Calculated properties

Compound; Symmetry; Functional; Density of states within about 0.2 eV of the Fermi level [states/eV per atom]; Spin polarisation near the Fermi level [%]; Largest spin moment on one atom [μB]
B2CNi2Pr; I4/mmm; r²SCAN; 0.514; 34.39; 1.845